DFT results

formula & symmetry & system & theory & remark & result \\
\hline
(101) surface of α-cristobalite SiO₂ with 4.9 Q³ silanols/nm² & - & band of the antisymmetric Hf-N stretch of N bonded to two C and Hf (mixed with the rock of CH3 bonded to N; symmetric N-C stretch of CH3 bonded to N; one mode per cell) at the reacting site after the step Zn-O-H* + Hf(NMe2)4 → Zn-O-Hf(NMe2)3* + HNMe2 (earlier: ZnMe2 binds at O-H and loses Me as CH4, then H2O replaces the grafted group's Me with OH, releasing CH4), 1.6 nm² cell & rev-vdW-DF2 & the product may have lower forms & average length of the stretching bonds 2.031 Å \\
HZO (HfZrO₄) & Pc & substitutional tungsten impurity at the hafnium site, polar orthorhombic phase, Hf and Zr in alternate (001) planes, charge +1, spin 1/2, about C1 symmetry, nucleus: Zr with 7 O at 2.02 to 2.27 Å, 3.42 Å from the atom with the most spin & hybrid DFT (HSE06) & hardly checked against measurements for such a metal; the isotropic part is numerically unsure by about 3 MHz; the isotropic part lacks core polarization & ⁹¹Zr Fermi contact term A_iso -6.96 MHz \\